Crystal & Space group & Case & Theory & Result \\
\hline
tellurium trioxide & C2/m, monoclinic & two-dimensional (2D) nanosheet, 2 layers thick & HSE06+D3 & mean distance to the nearest neighbour 1.931 Å; height between the outermost atoms 7.084 Å; mean spacing of the layers 4.940 Å \\
Ru2Ba3LiO9 & P-3m1, trigonal & neutral O monovacancy (next to 1 Ru), cell size N_atoms = 30 & mBEEF & density of states within about 0.4 eV of the Fermi level 0.647 states/eV per atom \\
CuRh5(110) slab & P4/mmm, tetragonal & d_slab = 5.7 Å & DFT-LDA & calculated band gap 0.00 eV \\
KGdTe2 & R-3m & neutral K vacancy, 28-atom cell & DFT (PBEsol) & mean outward shift of the defect site's first shell of neighbours -0.006 Å; largest shift of a host atom 0.087 Å \\